Simulation summary

## CaLa3InSnGe4 (Pm)
MS2 results
remark: doubtful: it includes the strain energy of another functional's geometry
energy relative to the composition-weighted average of La4InSnGe4 and Ca4InSnGe4 in their P4/m forms: -5.114 meV atom⁻¹